Calculated properties

## rhombohedral Pd₆Cu₃Ag₂ in R3̄m, no. 166
DFT (r2SCAN) results
calculated energy band gap: 0.00 eV

## orthorhombic Sr₂AlGe₃ in Pnma, no. 62
DFT (r2SCAN) results
atomic volume: 25.7 Å³ per atom

## tetragonal ZrIrAl₅ in P4/mmm, no. 123
DFT (r2SCAN) results
electronic DOS at the Fermi energy: 0.31 per eV per atom

## tetragonal EuIr₄B₄ in P4₂/n, no. 86
DFT (r2SCAN) results
net spin moment: 0.00 Bohr magnetons per atom